DFT results

We ran DFT-PBEsol on tetragonal ordered Zn0.5Cd0.5Te [I-42d, No. 122] and found that its a-axis length is 6.295 Å and its unit-cell parameter c is 12.47 Å.
When Cd substituting for Ga in GaAl2P3 [P3m1] (1 in 4) is calculated with DFT (LDA), the substitutional energy is 1.54 eV.
When BaTiO3 [Pm-3m] is calculated with DFT (LDA), the largest normal-mode wavenumber at the simulation cell's Brillouin-zone center is 771.6 cm-1.
Measurements on SiO2 (cristobalite) find a formation enthalpy of -909.5 kJ/mol (298 K, marked uncertain). When keatite (silica) [P43212, No. 96] is calculated with DFT-PBEsol, the heat of formation is -2.76 eV atom⁻¹.
We ran DFT-PBE on an As_i^{0} center in trigonal In6PAs3Sb2 [P3m1, No. 156] (supercell size: 36 atoms) and found that its electronic density of states near the Fermi level (within about 0.4 eV) is 0.420 states/eV per atom.
When the orthorhombic PtNiGeSi (010) surface [Pmc21, No. 26] (17.7-Å-thick slab) is calculated with DFT-PBE, the electronic density of states near the Fermi level (within about 0.2 eV) is 0.398 states/eV per atom.
When BaSrZr2O6 [I-42m] is calculated with DFT-PBE (remark: doubtful), the directionally averaged hole effective mass (harmonic mean) is 1.961 m0.
When Al2InGa3As4N2 [Cm] is calculated with PET-MAD-S 1.6 (machine-learned potential), the average volume per atom is 18.9 Å³/atom.
We ran r²SCAN+rVV10 on a sheet of WReS4 [Cm] (1 layer) and found that its E_vac − E_F is 4.50 eV.
When a neutral Se vacancy (site 2 of 4) in WMoS2Se2 [P3m1] (36-atom cell, from the pure elements) is calculated with PBE+D3(BJ), the energy of formation is 2.82 eV.
We ran DFT (LDA) on tetragonal ordered Cd0.5Hg0.5Te [P-4m2, No. 115] and found that its largest normal-mode wavenumber at the simulation cell's Brillouin-zone center is 155.0 cm-1.
We ran DFT-PBEsol on the B2 NiMn (110) surface (10.1-Å-thick slab) and found that its surface energy γ is 2.00 J m⁻².
We ran hybrid DFT (HSE06) on an atomically thin sheet of monoclinic HfSnS4 [P2/m, No. 10] (N = 2 layers) and found that its computed VBM–CBM gap is 1.08 eV.
As measured, TiO2 (rutile, P42/mnm) has an electron affinity of 3.9 eV (approximate). We ran DFT (r2SCAN) on the (001) surface of rutile (titanium dioxide) (7.4-Å-thick slab) and found that its electron affinity χ is 4.02 eV.
We ran HSE06@PBE on the alpha-quartz-type beryllium fluoride (0001) surface (5.3-Å-thick slab) and found that its computed lowest direct band-gap energy E_dir is 9.579 eV.
We ran DFT-PBE on the hexagonal TiSiC2 (11-20) surface [P63mc, No. 186] (4.9-Å-thick slab) and found that its electron affinity χ is 4.24 eV.
We ran DFT-PBEsol on a (110) slab of BaTe (barium telluride) (around 10 angstroms thick, outermost barium swapped out for lead) and found that its mean nearest-neighbor separation is 3.196 Å, its vertical distance between the top and bottom atoms is 7.210 Å and its distance from a substituent to the closest unsubstituted atom of the slab is 3.110 Å.
When rhombohedral Ni6Al2In7 [R3, No. 146] is calculated with PET-OMat-S (machine-learned potential), the heat of formation is -0.22 eV atom⁻¹.
When a Va_Be^{0} center in rhombohedral RbBe2BO3F2 [R32, No. 155] (36-atom supercell, elemental reference states) is calculated with PET-OMat-S+D3(BJ) (machine-learned potential), the energy of formation is 9.93 eV.
When the (110) surface of zinc-blende InSb [F-43m] (9.4 Å film) is calculated with PBE+D3 (remark: doubtful: it includes the strain energy of another functional's geometry), the surface energy γ is 0.49 J m⁻².
When the tetragonal CdIn (110) surface [P4/nmm, No. 129] (4.5-Å-thick slab) is calculated with PW91, the surface energy γ is 0.52 J m⁻².
When monoclinic YScTa2O8 [P2, No. 3] is calculated with DFT (LDA), the directionally averaged hole effective mass (harmonic mean) is 2.362 m0, the largest normal-mode wavenumber at the simulation cell's Brillouin-zone center is 825.8 cm-1 and the formation energy referenced to the P2/c phases of YTaO4 and ScTaO4 is 24.29 meV per atom.
When a Va_Zn^{0} center (site 1 of 3) in orthorhombic MgZn2O3 [Pmm2, No. 25] (supercell size: 24 atoms) is calculated with DFT (r2SCAN), the average outward relaxation of the first-neighbor shell around the defect is 0.237 Å and the largest atomic shift in the host crystal is 0.284 Å.
We ran DFT-PBE on the (100) surface of monoclinic YNbO4 (yttrium niobate) [P21, No. 4] (5.2-Å-thick slab) and found that its E_vac − E_VBM is 6.78 eV.